lanthanum rhodium aluminum germanide (La<sub>3</sub>RhAl<sub>3</sub>Ge<sub>2</sub>) (space group P31m, no. 157), neutral lanthanum monovacancy (V<sub>La</sub>), 27-site supercell, all Δμ = 0 relative to the elemental phases
functional: vdW-DF2
remark: doubtful: it includes the strain energy of another functional's geometry
formation energy E<sub>f</sub>: 1.93 eV

barium silicide (BaSi<sub>2</sub>) (space group P4<sub>3</sub>32, no. 212), neutral barium monovacancy (V<sub>Ba</sub>), Ba-rich case, periodic cell with 48 atoms
functional: MS1
remark: doubtful: it includes the strain energy of another functional's geometry
formation energy E<sub>f</sub>: 3.04 eV

C3 N6 Y2 (space group C2/m, no. 12), nitrogen-site chlorine (Cl<sub>N</sub>) (site 3 of 3), dopant: Cl, 2.78%
functional: HSE
calculated maximum bandgap in the neighbourhood of the Fermi energy: 3.487 eV
calculated HOMO-LUMO energy gap ΔE<sub>HL</sub>: 3.487 eV

NbO-type molybdenum mononitride, nitrogen-site oxygen (O<sub>N</sub>), 1 in every 12 substituted
functional: HSE
substitution energy: -2.61 eV

Cu4Al3 (space group R3m), (11-20) surface, 6.8 Å film
functional: r²SCAN
⟨d<sub>NN</sub>⟩: 2.461 Å
geometric slab thickness excluding atomic radii: 5.740 Å
shortest interatomic distance d<sub>min</sub>: 2.376 Å

calcium manganese iodide (Ca<sub>2</sub>MnI<sub>6</sub>) (space group P-31m, no. 162), 2D sheet, 2 monolayers
functional: PBEsol+DMFT
largest paramagnetic-state d-shell local moment at long times: 4.875 μB
largest unscreened (instantaneous) d-shell local moment: 4.888 μB

SrMg<sub>6</sub>Zn<sub>4</sub> intermetallic (space group P-6m2, no. 187)
functional: optPBE-vdW
DOS near E<sub>F</sub> (about ±0.4 eV): 0.382 states/eV per atom

Mn<sub>3</sub>Co intermetallic (space group Fm-3m, no. 225), manganese-site iron (Fe<sub>Mn</sub>) (next to 8 Mn), 1 in every 24 substituted
functional: r²SCAN
DOS near E<sub>F</sub> (about ±0.4 eV): 0.969 states/eV per atom
near-E<sub>F</sub> spin polarization: 1.29 %
M<sub>tot</sub> per cell: 86.08 μB
highest spin moment of any atom: 3.425 μB

Bi4 Sb2 Se3 Te6 (space group P3m1, no. 156)
functional: vdW-DF3-opt1
calculated maximum bandgap in the neighbourhood of the Fermi energy: 0.294 eV
calculated HOMO-LUMO energy gap ΔE<sub>HL</sub>: 0.294 eV

cobalt osmium fluoride (CoOsF<sub>6</sub>) (space group R-3, no. 148)
functional: r2SCAN+rVV10
highest spin moment of any atom: 2.709 μB

2H-CuAlO2 (space group P63/mmc), Ru substituting for Al, 25% Ru
functional: AM05
remark: doubtful: the moment doesn't fit the electron count, so bands are partly filled on this k-mesh
M<sub>tot</sub> per cell: 0.795 μB
highest spin moment of any atom: 0.729 μB

Ba2SrPb2Nb4O15 (space group P3m1)
functional: mBEEF
remark: doubtful: it includes the strain energy of another functional's geometry
mixing enthalpy with respect to P3m1 Ba<sub>3</sub>Pb<sub>2</sub>Nb<sub>4</sub>O<sub>15</sub> and P3m1 Sr<sub>3</sub>Pb<sub>2</sub>Nb<sub>4</sub>O<sub>15</sub>: -2.013 meV/atom

Y2Rh3Si (space group R-3m)
functional: r²SCAN
unit-cell parameter a: 5.553 Å
lattice constant c: 11.60 Å

Rh<sub>3</sub>NiAl<sub>4</sub> intermetallic (space group P4/mmm, no. 123)
functional: DFT-LDA
DOS near E<sub>F</sub> (about ±0.4 eV): 0.370 states/eV per atom

Pd8In2Bi (space group Cmmm), Cd substituting for In, 1 in 6
functional: r2SCAN+SOC
remark: doubtful: it includes the strain energy of another functional's geometry
substitution energy: 0.81 eV

Ni<sub>3</sub>CuAl<sub>4</sub> intermetallic (space group Im-3m, no. 229)
functional: HISS
DOS near E<sub>F</sub> (about ±0.4 eV): 0.228 states/eV per atom

FeNiPt intermetallic (space group Cmcm, no. 63)
functional: r²SCAN
net magnetization: 1.43 μB/atom

zirconium titanium arsenide (ZrTiAs<sub>2</sub>) (space group R3m, no. 160)
functional: r²SCAN
unit-cell parameter a: 3.707 Å
lattice constant c: 19.15 Å

A15 Mo3Si (space group Pm-3n), Li substituting for Si, 1 in 8
functional: HSE
DOS near E<sub>F</sub> (about ±0.4 eV): 0.375 states/eV per atom

Cu1 In1 S1 Te1(010) surface (space group Cc, no. 9), 8.2 Å thick film
functional: GGA-PBEsol
surface energy σ: 0.39 J/m²

Ti<sub>6</sub>Ta<sub>2</sub>Mo intermetallic (space group P-3, no. 147), (0001) facet, 5.6 Å thick film
functional: r²SCAN
calculated electronic band gap: 0.00 eV

Mg2IrSi2 (space group P4/mbm), (100) surface, 15.5 Å film
functional: r²SCAN
⟨d<sub>NN</sub>⟩: 2.482 Å
geometric slab thickness excluding atomic radii: 14.36 Å
shortest interatomic distance d<sub>min</sub>: 2.305 Å

C1 F1 La1 N2, (110) slab, about 13 Å thick, orientation given in the ordered crystal's axes, with chlorine in place of the outermost fluorine
functional: GGA-PBEsol
calculated smallest direct gap: 3.066 eV

magnesium scandium selenide (MgScSe<sub>2</sub>) (space group R3m, no. 160), selenium-site phosphorus (P<sub>Se</sub>) (site 1 of 2), 1 in every 14 substituted
functional: r²SCAN
DOS near E<sub>F</sub> (about ±0.4 eV): 0.501 states/eV per atom

calcium magnesium titanium oxide (CaMg<sub>3</sub>Ti<sub>4</sub>O<sub>12</sub>) (space group Pm, no. 6)
functional: MACE-MPA-0 (machine-learned potential)
enthalpy of formation: -3.08 eV/atom

rubidium potassium rhodium fluoride (Rb<sub>2</sub>KRhF<sub>6</sub>) (space group Fm-3m, no. 225), (110) facet, 6.3 Å thick film
functional: SevenNet-l3i5+D3(BJ) (machine-learned potential)
surface energy σ: 0.42 J/m²

magnesium mercury telluride (MgHgTe<sub>2</sub>) (space group Pmn2<sub>1</sub>, no. 31)
functional: r²SCAN
calculated smallest direct gap: 0.972 eV

Mg3CdZn2O6 (space group P-4m2)
functional: r²SCAN
unit-cell parameter a: 3.275 Å
lattice constant c: 13.97 Å

zinc monoselenide (ZnSe), zinc-site calcium (Ca<sub>Zn</sub>), 1 in every 16 substituted
functional: GGA-PBEsol
calculated maximum bandgap in the neighbourhood of the Fermi energy: 1.290 eV
calculated HOMO-LUMO energy gap ΔE<sub>HL</sub>: 1.290 eV
measured: undoped ZnSe (zincblende, F-43m): band gap 2.67 eV

MnNi<sub>2</sub>Al<sub>3</sub> intermetallic, (110) slab, thickness ≈ 8 Å, Zn substituted for the outermost Al
functional: HSE
remark: doubtful
WF: 4.58 eV

Bi4Te4SeS (space group P2/m)
functional: HSE06+D3(BJ)
remark: doubtful: it includes the strain energy of another functional's geometry
mixing enthalpy with respect to R-3m Bi<sub>2</sub>Te<sub>2</sub>Se and R-3m Bi<sub>2</sub>Te<sub>2</sub>S: 2.596 meV/atom

Sc2HfIn3 (space group P4/mmm), (110) surface, 6.7 Å film
functional: HSE12s
calculated electronic band gap: 0.00 eV